DFT results

With r2SCAN+rVV10, we obtain for Gd on the Hf sublattice at the 180° domain boundary on (100) in polar orthorhombic HfO₂ (Pca2_1, No. 29) (tetragonal order parameter of equal sign on both sides, polar layers in registry, charge q = -1, defect at (0, 0, 0) referred to the nonpolar parent cell, 51 Å² of wall per defect) (remark: not checked against measurements; uncorrected for its images' field, which can attract the wall) a size of its energy difference between the two domains of 0.005 eV. With CCSD(T)//ωB97X-D3(BJ), we obtain for the gas-phase dissociative electron attachment e⁻ + SF4Cl → SF4⁻ + Cl (remark: not checked against measurements) a thermochemical threshold energy at 0 K of -1.35 eV. With ωB97M-V//ωB97X-D3(BJ), we obtain for gaseous Mo(allyl) (name: (allyl)molybdenum) (remark: not checked against measurements) a vertical ionization energy of 6.49 eV, an adiabatic ionization energy of 5.93 eV and a vertical electron affinity of 0.49 eV. With optB88-vdW//rev-vdW-DF2, we obtain for RhCl(CO)₂* → Rh(CO)₂* + Cl* on Rh(111) with 6.0 × 10¹⁴ Cl atoms/cm² present beforehand (surface cell area 1.01 nm²) (remark: the same calculation in rev-vdW-DF2 missed its lab check on clean surfaces' barriers; any barrier to entering the layer is left out; no saddle, and the path may rise further) an energy of the proposed path's top relative to the gas-phase reactant of -0.25 eV. Calculations on an In atom (bonded to 6 O; 3.44 Å from the defect) at interstitial H (charge +1; as a hydroxyl; nearest metals In at 2.5 Å, Ga at 2.6 Å, Ga at 2.7 Å, Zn at 2.7 Å and In at 3.0 Å) in amorphous InGaZnO4 with LAK on r2SCAN geometries (remark: such values missed their lab check, which had only other elements; a learned potential made the glass) yield a quadrupole coupling C_Q of ¹¹⁵In of 163 MHz. Calculations on an isolated neutral P–K atom pair (ΔE = E_pair − ΣE_atom, lowest electronic state identified) with scalar-relativistic Hartree-Fock (remark: not checked against measurements) yield an interaction energy (1 Å apart) of 87.76 eV, an interaction energy (1.1 Å apart) of 57.76 eV, an interaction energy (1.2 Å apart) of 38.46 eV, an interaction energy (1.3 Å apart) of 26.18 eV, an interaction energy (1.4 Å apart) of 18.34 eV and an interaction energy (1.5 Å apart) of 13.27 eV. With r2SCAN+rVV10, we obtain for wurtzite GaN with Zn on 4.17% of the cation sites and Ge on 4.17% of the cation sites (stress-free, one quasi-random Ga44Zn2Ge2N48 cell) a mean Born effective charge of N (perpendicular to c) of -2.63 e and a mean Born effective charge of N (along c) of -2.76 e. With HSE, we obtain for a defect pair of interstitial H and the B vacancy (Hᵢ–V_B) in h-BN (at the measured lattice, charge -1, spin 1/2, about C2v symmetry, nucleus: N with 3 B at 1.44 to 1.48 Å, 2.46 Å from the atom with the most spin, mean of 2 alike) a net p spin on the atom (in its PAW sphere) of 0.017 electrons. With optB88-vdW//rev-vdW-DF2, we obtain for the surface step cyclo[C(CH₂CH₃)(SiCl₂)CHCHCHCH]* → cyclo[C(CH₂CH₃)(SiCl)CHCHCHCH]* + Cl* on the Ru/Si-terminated CsCl-type RuSi(110) surface (remark: not checked against measurements) a reaction energy (each species adsorbed separately) of 0.38 eV. Calculations on aqueous-phase HF₂⁻-induced scission of the silicon–nitrogen bond in SiH(NH₂)₂-NHSiH₃ (a cluster representing hydrogen-rich nitride or polysilazane) (3 additional explicit water molecules, 1 M etchant, associative mechanism) with r2SCAN-D4/SMD//B3LYP-D4 (remark: this method missed its lab check; probably overstates the barrier, as another protonated group would leave first; ωB97M-V's Si-N barriers are far below those from measured etch rates) yield a Gibbs energy barrier at 25 °C (largest rise from the reactants or any minimum reached first) of 66.4 kJ/mol and a log10 of the Eyring rate per bond in s⁻¹ (25 °C, 1 mol/L of etchant) of 1.2. With DLPNO-CCSD(T)/CBS//B3LYP-D4 plus ωB97M-V/SMD solvation, we obtain for Ge-Si bond breaking by OH⁻(aq) in SiGe modeled as a GeH(SiH₃)(OH)-SiH₃ cluster (3 additional explicit water molecules, 1 M etchant, associative mechanism) (remark: this method missed its lab check; ωB97M-V's barriers for Ge and SiGe are far above those from measured etch rates) a Gibbs energy barrier at 25 °C (largest rise from the reactants or any minimum reached first) of 90.3 kJ/mol and a log10 of the Eyring rate per bond in s⁻¹ (25 °C, 1 mol/L of etchant) of -3.0. Calculations on the gas-phase dissociative ionization e⁻ + BCl2(NEtMe) → BCl(NEtMe) + Cl⁺ + 2 e⁻ with CCSD(T)//ωB97X-D3(BJ) (remark: not checked against measurements) yield a thermochemical threshold energy at 0 K of 18.03 eV. Calculations on an O atom (bonded to 2 Ga and 1 Zn; 2.84 Å from the defect) at interstitial H (charge -1; as a hydroxyl; nearest metals Ga at 2.3 Å, Ga at 2.5 Å, Ga at 2.6 Å, Zn at 3.1 Å and Zn at 3.1 Å) in amorphous Ga-Zn-O with Ga:Zn = 1:2 with LAK on r2SCAN geometries (remark: such values missed their lab check; a learned potential made the glass; metals trap two of the electrons, and in HSE06 such forms are almost never as stable as charge +1; the sign means little, as η is near 1) yield a quadrupole coupling C_Q of ¹⁷O of 3.91 MHz. Calculations on the etch step (*Ge)(*Si)SiCl2 + Cl2(g) → (*Si)SiCl3 + *GeCl (Cl2 breaking the Si-Ge back bond; once the site has reacted with 1 Cl2) on 2×1-reconstructed Si₀.₅Ge₀.₅(100) surface, one Cl per dimer atom (1.22 nm² surface cell) with r2SCAN+rVV10 (remark: not checked against measurements; includes the strain of a crowded layer; one random arrangement of the alloy; other bonds change too) yield a reaction energy (from the separated reactants to the product, at the best site found) of -2.27 eV. Calculations on monoclinic (P21/c) Hf0.5Zr0.5O2 with Mg on 3.12% of the cation sites and compensating vacancies on 1.56% of the O sites (clamped to the polar phase's (001) plane at +1% biaxial strain, in its own lowest orientation, one quasi-random Zr16Hf15MgO63 cell) with r2SCAN+rVV10 (remark: not checked against measurements) yield a shortest edge of the pseudocubic cell of 5.088 Å, a middle edge of the pseudocubic cell of 5.229 Å and a longest edge of the pseudocubic cell of 5.294 Å. Calculations on the reaction AlH2(EtCp)* → AlH(EtCp)* + H* on Al/Ni-terminated NiAl(110) with harmonic transition-state theory on optB88-vdW//rev-vdW-DF2 (remark: the same calculation in rev-vdW-DF2 missed its lab check on barriers; no saddle, as the path falls straight to the products) yield a log10 of the forward rate constant in s⁻¹ (200 °C) of 11.0, a log10 of the forward rate constant in s⁻¹ (300 °C) of 11.1, a log10 of the forward rate constant in s⁻¹ (400 °C) of 11.2, a log10 of the backward rate constant in s⁻¹ (300 °C, per site at unit coverages) of 10.6 and a log10 of the reaction probability per collision from the gas (300 °C) of 0.0. With r2SCAN+rVV10, we obtain for the reaction Si-N + H2O → Si-OH + H-N of one molecule with one Si-N bond in Hf₂Si₂O₅N₂ with an amorphous structure (at one 1.78 Å bond picked for a low transition state and for a low product, with the attacked Si bonded to 3 O and 1 N, and the leaving N to 3 Si at angles of 116° and 120° to the bond) (remark: not checked against measurements; a learned potential made the glass; the search is unsure in glasses with a metal) an energy of the molecule beside the bond before it reacts (relative to the free gas and the empty glass) of -0.45 eV. Calculations on an O vacancy (charge +1; the missing O was bonded to 2 In and 1 Ga; nearest metals Ga at 1.6 Å, In at 2.0 Å, Zn at 3.2 Å, Zn at 3.3 Å and In at 3.3 Å) in In-Ga-Zn oxide (amorphous, 5:1:6 metal atomic ratio) with r²SCAN (remark: not checked against measurements; a learned potential made the glass; this form is never the stable one in HSE06) yield a standard deviation of the whole ESR pattern from In, Ga and H hyperfine splittings of 145.1 mT, a standard deviation of the whole ESR pattern from In, Ga and H hyperfine splittings (without the nucleus that adds most) of 25.8 mT and a participation ratio of the spin (as a share of a cell of about 160 atoms) of 0.061. With r2SCAN+rVV10//rev-vdW-DF2, we obtain for the CH₂CH₂CH₂CH₂CH₂CH₂CHCH ring adsorbed on Ir(211) (remark: the same calculation in rev-vdW-DF2 missed its lab check) an adsorption energy (negative if bound) of -2.81 eV and a formation energy (against CH4(g) and H2(g)) of 4.92 eV. Calculations on Ga at the Zr position (Ga_Zr) in ordered Hf₀.₅Zr₀.₅O₂ in P2₁ (ordered alloy) with r2SCAN with HSE06 band edges (remark: a further charge may be stable; this method missed its lab check) yield a highest stable charge of 1 e and a lowest stable charge of -1 e. With ωB97M-V//r2SCAN+rVV10, we obtain for HfCp2Me2 adsorbed on bare Cu2O(111) (coverage 0.81 per nm², reacted: split into HfC11H13 (on Cu and O) and CH3 (on Cu), 1 Hf-C bond opened) (remark: not checked against measurements; the surface is metastable, as it has a lower form; other products may be lower) a reactive adsorption energy from the gas (negative if exothermic) of -3.02 eV. With transition-state theory on optB88-vdW//r2SCAN+rVV10, we obtain for the reaction [C2H3O2]* + HfI4 → I* + [C2H3O2]HfI3* at a full inhibitor layer of acetic acid (bound by AcOH → C2H3O2* + ½ H2; 6.7 per nm²) on clean copper (111) surface (1.48 nm² slab cell, gas phase at 10 Pa) (remark: not checked against measurements; the top may be a constrained point on the way into the layer; with estimated vibrations) a Arrhenius activation energy of the reaction from the adsorbed state (250 °C) of 0.36 eV, a log10 of the rate constant of the reaction from the adsorbed state in s⁻¹ (250 °C) of 10.3 and a log10 of the forward rate per site in s⁻¹, ignoring the reverse reaction (250 °C) of 0.9. With rev-vdW-DF2, we obtain for the reaction AlCl2* → AlCl* + Cl* on Al/Co-terminated CoAl(110) a Al-Cl distance in the transition state (breaking bond) of 2.54 Å, a magnitude of the transition state's imaginary frequency (rigid slab) of 17 cm-1, a net Bader charge on the adsorbate in the transition state of 0.26 e and a zero-point correction to the forward barrier of -0.01 eV. With ωB97M-V//ωB97X-D3(BJ), we obtain for the gas-phase dissociative ionization e⁻ + HNsBu2 → CH3CHNHCH(CH3)CH2CH3 + C2H5⁺ + 2 e⁻ (parent molecule: di-sec-butylamine) a thermochemical threshold energy at 0 K of 11.32 eV. Calculations on Ga at the In position (Ga_In) in bixbyite In₂O₃ (In(S₆) site, q = +2, without phonon-carrier scattering, n_def = 1e20 cm⁻³) with PBEsol (partly with r2SCAN force constants) + T-matrix and Boltzmann transport (remark: the same calculation in r2SCAN missed its lab check on dopants that give free carriers; the defect's scattering is probably a little low; rough, as an atom is too loosely held to be harmonic) yield a lattice thermal conductivity at 200 K of 12.8 W/(m K), a lattice thermal conductivity at 400 K of 6.95 W/(m K) and a lattice thermal conductivity at 600 K of 5.03 W/(m K). Calculations on the etch step *OH + *OH → *O + H2O(g) (H2O forming from OH and a neighbouring OH; once the site has reacted with 2 HCl) on bare tetragonal SrTiO3(001), SrO-ended (1.21 nm² cell) with r2SCAN+rVV10 (remark: not checked against measurements; the initial surface may have a lower form) yield a reaction energy (to the separated products) of 1.54 eV. Calculations on H loss from cyclo[CH₂CH₂CH₂CH₂CHCH]* to the surface, giving cyclo[CH₂CH₂CH₂CHCHCH]* + H*, on Co(0001) with rev-vdW-DF2 (remark: this method missed its lab check) yield an activation barrier from the adsorbed reactant of 0.25 eV and an energy of the transition state relative to the gas-phase reactant of -0.83 eV. Calculations on La-Nb co-doped m-ZrO₂ (P21/c), 12.5 cat% La and 12.5 cat% Nb (0 GPa, Zr₂₄La₄Nb₄O₆₄ quasirandom supercell, single configuration) with r²SCAN (remark: not checked against measurements; the monoclinic phase is strongly distorted) yield a mean optical permittivity of 4.94. With r2SCAN+rVV10, we obtain for a C atom (bonded to 3 H and Si; one of 3 alike) of intact adsorbed SiMe3(OMe) on bare Mo(110) (coverage 0.89 per nm²) a bond length C-H of 1.09 Å, a bond length C-Si of 1.86 Å and a height above the adsorbate-free surface's top heavy atom of 5.0 Å. Calculations on the reaction Si-C + HCl → Si-Cl + H-C of one molecule with one Si-C bond in hydrogenated amorphous SiCN with 39 atomic percent hydrogen (simulated as Si₃₆N₂₂C₂₈H₅₄) (molecule in place before attack on Si with 2 N and 2 C ligands, at one bond of length 1.92 Å selected for a low TS, leaving C attached to 1 H and 3 Si at 93°, 102° and 146° relative to the bond) with r2SCAN+rVV10 (remark: the glass is a bond-switching model) yield a distance from the attacked Si to the leaving C of 1.93 Å, a distance from the attacked Si to the molecule's Cl of 4.06 Å, a distance from the molecule's Cl to the transferred H of 1.29 Å and a distance from the leaving C to the transferred H of 2.72 Å. With r²SCAN, we obtain for a defect pair of Zn at the Ga position and B at the Ga position (Zn_Ga–B_Ga) in GaN (charge -1, C1 symmetry, local vibrational mode: the 8th highest of 8, in a phonon gap) (remark: its lab check passed, but had no case like this) an isotope shift of the harmonic wavenumber (¹⁰B in place of ¹¹B at the defect's B) of 3.8 cm-1 and an isotope shift of the harmonic wavenumber (¹⁵N in place of ¹⁴N at an N 1.60 Å from the defect's B) of -5.7 cm-1. Calculations on adsorbed O₂ on bare W(110) (molecular adsorption, coverage 0.88 nm⁻²) with rev-vdW-DF2 (remark: the same calculation in r2SCAN+rVV10 missed its lab check; at best metastable, as a reacted form is lower in r2SCAN+rVV10) yield an adsorption energy (negative if bound) of -1.62 eV.